Simulation summary

Al5PAs4 (space group I-4) was studied in GGA-PBEsol (remark: without LO-TO splitting), where its top zone-centre optical mode equals 406 cm-1. Within r²SCAN+rVV10, the beta-yttrium disilicate (110) surface (space group C2/m) (10.7 Å thick film) is found to have an IP of 6.5 eV. Within HSE06@PBE, a (11-20) thin film of GaAlN2 (~8 Å thick, outermost Ga replaced by In) is found to have an electron affinity χ of 3.7 eV. Within GGA-PBE, Zn substituting for Pt (site 1 of 3) in Co3Pt2Al (space group P2/m) (12.5% Zn) is found to have an electronic density of states near the Fermi level (within about 0.4 eV) of 1.182 states/eV per atom, a spin polarization near the Fermi level of -62.83 %, a net μ_spin per cell of 18.85 Bohr magnetons and a largest atomic spin magnetic moment of 1.534 Bohr magnetons.